Simulation summary

Ni3 Pt2 (#12) by EAM (force field) -> volume per atom 12.1 A^3/atom
Mo1 Nb1 W1 (#42) by DFT (PBE) -> volume per atom 16.6 A^3/atom
HfTiO4 (P2/c) by DFT (PBEsol) (remark: doubtful) -> volume per atom 12.7 A^3/atom
Hf2 N5 Ti2 Zr1 (#139) by PET-MAD-S 1.6 (machine-learned potential) -> volume per atom 11.0 A^3/atom